Calculated properties

Na7Al(CO3)2(HCO3)2F4 in P-1 | r2SCAN | strongest infrared line 2653 cm-1 | strongest infrared line's intensity 5434 km/mol | total infrared intensity 19575 km/mol | highest polar longitudinal frequency 2727 cm-1
monoclinic guanidinium tribromocadmate (CdCN3H6Br3) in C2/c | r²SCAN+rVV10 and r²SCAN | strongest infrared line 3630 cm-1 | strongest infrared line's intensity 1127 km/mol | total infrared intensity 6971 km/mol | highest polar longitudinal frequency 3650 cm-1
rhombohedral thallium arsenic selenide (Tl3AsSe3) in R3m | r²SCAN+rVV10 and r²SCAN | strongest infrared line 235 cm-1 | strongest infrared line's intensity 418 km/mol | total infrared intensity 1158 km/mol | highest polar longitudinal frequency 246 cm-1
rhombohedral nickel(II) stannate (NiSnO3) in R3c | r²SCAN+U and HSE06 | strongest infrared line 414 cm-1 | strongest infrared line's intensity 751 km/mol | total infrared intensity 3132 km/mol | highest polar longitudinal frequency 700 cm-1
norbergite-type Fe3BO6 | r²SCAN+U and HSE06 | strongest infrared line 1003 cm-1 | strongest infrared line's intensity 1274 km/mol | total infrared intensity 9985 km/mol | highest polar longitudinal frequency 1090 cm-1
monoclinic Mn2VO9 in P2_1 | r²SCAN+U+rVV10 and HSE06 | strongest infrared line 740 cm-1 | strongest infrared line's intensity 3019 km/mol | total infrared intensity 12093 km/mol | highest polar longitudinal frequency 1084 cm-1
BaYAgSe2S in Cmcm | r²SCAN+rVV10 and r²SCAN | strongest infrared line 138 cm-1 | strongest infrared line's intensity 416 km/mol | total infrared intensity 1675 km/mol | highest polar longitudinal frequency 279 cm-1
tetragonal Sc2Ti2O5Se2 in I4/mmm | r2SCAN | strongest infrared line 244 cm-1 | strongest infrared line's intensity 5766 km/mol | total infrared intensity 20425 km/mol | highest polar longitudinal frequency 1018 cm-1
orthorhombic Ag3PSe4 in Pmn2_1 | r2SCAN | strongest infrared line 376 cm-1 | strongest infrared line's intensity 352 km/mol | total infrared intensity 1130 km/mol | highest polar longitudinal frequency 421 cm-1
wurtz-stannite Ag2CdSiS4 | r2SCAN | strongest infrared line 493 cm-1 | strongest infrared line's intensity 631 km/mol | total infrared intensity 2479 km/mol | highest polar longitudinal frequency 542 cm-1
cubic Cs3Re3S4I4 in Fm-3m | r²SCAN+rVV10 and r²SCAN | strongest infrared line 402 cm-1 | strongest infrared line's intensity 128 km/mol | total infrared intensity 429 km/mol | highest polar longitudinal frequency 403 cm-1
orthorhombic BaGa4O7 in Pmn2_1 | r2SCAN | strongest infrared line 718 cm-1 | strongest infrared line's intensity 820 km/mol | total infrared intensity 6415 km/mol | highest polar longitudinal frequency 797 cm-1
tetragonal CuMgZnF6 in P4_2nm | r²SCAN and HSE06 | strongest infrared line 426 cm-1 | strongest infrared line's intensity 449 km/mol | total infrared intensity 2207 km/mol | highest polar longitudinal frequency 587 cm-1
Mg2AlCr3S8 in R-3m | r²SCAN and HSE06 | strongest infrared line 306 cm-1 | strongest infrared line's intensity 1391 km/mol | total infrared intensity 5682 km/mol | highest polar longitudinal frequency 438 cm-1
monoclinic Y2Te4O11 in C2/c | r2SCAN | strongest infrared line 558 cm-1 | strongest infrared line's intensity 1763 km/mol | total infrared intensity 15180 km/mol | highest polar longitudinal frequency 817 cm-1
monoclinic AgHfSi2O7 in C2 | r²SCAN and HSE06 | strongest infrared line 869 cm-1 | strongest infrared line's intensity 2255 km/mol | total infrared intensity 11210 km/mol | highest polar longitudinal frequency 1126 cm-1